{"compound": "LaY3O6", "space_group": "R3, #146", "method": "HSE06@PBE", "calculated VBM–CBM gap [eV]": 5.9}
{"compound": "YSc2InN4", "space_group": "Pmm2, #25", "method": "PBEsol", "calculated VBM–CBM gap [eV]": 0.7}
{"compound": "ZnTiIr2", "space_group": "Fm-3m, #225", "system": "under biaxial strain of -2.4% in the (111) plane, other dimensions fixed", "method": "PBE", "calculated VBM–CBM gap [eV]": 0.0}
{"compound": "TiHfS4", "space_group": "P3m1, #156", "method": "PBEsol", "calculated VBM–CBM gap [eV]": 0.2}